Computed values

Formula; Space group; Method; Compression modulus [GPa]
Cl1 Cs2 K1 O1; P4/mmm; SevenNet-l3i5 (machine-learned potential); 15
Ga2 Pd2 Sc1 Y1; P-3m1; PBEsol; 105